Computed values

[r2SCAN] substitutional Cl on the Al site of the Σ9(221)[1-10] symmetric tilt grain boundary in CsCl-type RuAl, solute coverage 1.25 atoms/nm² (remark: not checked against measurements): E_seg (best site, relative to the matching site in bulk RuAl, negative if bound) = -1.19 eV